Calculated properties

InGaN2 (010) [wurtzite (10-10)]/MgSiN2 (010) heterojunction by r2SCAN+rVV10 with HSE06 band edges -> valence-band offset (InGaN2 minus MgSiN2) 0.166 eV, conduction-band offset (InGaN2 minus MgSiN2) -3.83 eV
Cs2TeCl6 (111)/hexagonal ZnS (10-10) [4H polytype] heterojunction by r2SCAN+rVV10 with HSE06 band edges -> valence-band offset (Cs2TeCl6 minus ZnS) -1.30 eV, conduction-band offset (Cs2TeCl6 minus ZnS) -1.56 eV
F-43m BN(110) on P42/nmc HfO2(100), fit 4 by r2SCAN+rVV10 with HSE06 band edges -> valence-band offset (BN minus HfO2) 1.20 eV, conduction-band offset (BN minus HfO2) 0.691 eV
I4/m Ga2Te5(100) on P-421m BaTe3(100) by r2SCAN+rVV10 with HSE06 band edges -> valence-band offset (Ga2Te5 minus BaTe3) 0.0981 eV, conduction-band offset (Ga2Te5 minus BaTe3) 0.211 eV
HfO2 (010) (Pbca)/BaSe3 (001) heterojunction by r2SCAN+rVV10 with HSE06 band edges -> valence-band offset (HfO2 minus BaSe3) -2.22 eV, conduction-band offset (HfO2 minus BaSe3) 1.93 eV
CsH (100)/HfS2 (0001) heterojunction by r2SCAN+rVV10 with HSE06 band edges -> valence-band offset (CsH minus HfS2) 1.32 eV, conduction-band offset (CsH minus HfS2) 2.69 eV
Si (100)/BaNb2O6 (021) heterojunction by r2SCAN+rVV10 with HSE06 band edges -> valence-band offset (Si minus BaNb2O6) 3.12 eV, conduction-band offset (Si minus BaNb2O6) -0.102 eV
IrP3 (110)/BaZrO3 (110) heterojunction, fit 2 by r2SCAN+rVV10 with HSE06 band edges -> valence-band offset (IrP3 minus BaZrO3) 3.92 eV, conduction-band offset (IrP3 minus BaZrO3) -0.0614 eV
hexagonal BN (0001)/GaPO4 (0001) heterojunction by r2SCAN+rVV10 with HSE06 band edges -> valence-band offset (BN minus GaPO4) 2.42 eV, conduction-band offset (BN minus GaPO4) 1.22 eV
tetragonal BaTiO3 (100)/Ge (100) heterojunction by r2SCAN+rVV10 with HSE06 band edges -> valence-band offset (BaTiO3 minus Ge) -3.08 eV, conduction-band offset (BaTiO3 minus Ge) -0.470 eV [experimental value: the interface of Ge with BaTiO3: conduction band offset = 0.1 eV (in size, approximate; epitaxial a-axis film on Ge with half-monolayer Sr template)]
Dy2O3 (110)/Si (110) heterojunction by r2SCAN+rVV10 with HSE06 band edges (remark: 4f levels left out) -> valence-band offset (Dy2O3 minus Si) -3.74 eV, conduction-band offset (Dy2O3 minus Si) 0.632 eV
Ba3P14 (010)/NaF (100) heterojunction by r2SCAN+rVV10 with HSE06 band edges -> valence-band offset (Ba3P14 minus NaF) 3.85 eV, conduction-band offset (Ba3P14 minus NaF) -2.55 eV